When an O dopant on a N site (O_N) (site 1 of 3) in Ti4AlN5 (titanium aluminum nitride) (space group R-3m) (with 20% oxygen) is calculated with PBEsol, the density of states within about 0.4 eV of the Fermi energy is 0.341 states/eV per atom.

We ran PBEsol on a (11-20) slab of Ga2AlNP2 (space group P3m1) (film 5.5 angstroms in thickness) and found that its surface energy is 0.79 J/m^2.

We ran MS2 on Ru9Hg3BC2 (space group P-3m1) (remark: doubtful: it includes the strain energy of another functional's geometry) and found that its enthalpy of formation is 0.38 eV per atom.

We ran PBEsol on the (11-20) surface of In4GaAs5 (space group R3m) (4.2 Å film) and found that its E_vac − E_CBM is 3.65 eV.

When a (111) slab of intermetallic NiAg3 (space group Pm-3m) (film 11.3 angstroms in thickness) is calculated with r2SCAN (remark: doubtful: it includes the strain energy of another functional's geometry), the surface energy is 1.05 J/m^2.

We ran PBEsol on a neutral missing Sc atom (v_Sc) (site 2 of 3) in ordered Sc0.75Al0.25N (space group C2/m) (48 atoms per supercell, pure elements as reference) and found that its defect formation enthalpy ΔH_f is 9.22 eV.

When ReVS3Te (space group Pmn21) is calculated with MACE-MPA-0+D3(BJ) (machine-learned potential), the average volume per atom is 19.1 A^3/atom.

We ran PBEsol on ordered Cs0.5K0.5B3H3 (space group F-43m) and found that its m_h* (harmonic average over directions) is 3.399 m_0, its G_H is 5.73 GPa, its modulus of elasticity (Hill average) is 15.25 GPa, its largest normal-mode wavenumber at the simulation cell's Brillouin-zone center is 2501 1/cm, its mixing enthalpy with respect to Fm-3m KB3H3 and Fm-3m CsB3H3 is 8.304 meV per atom and its Hill-averaged Poisson ratio is 0.331.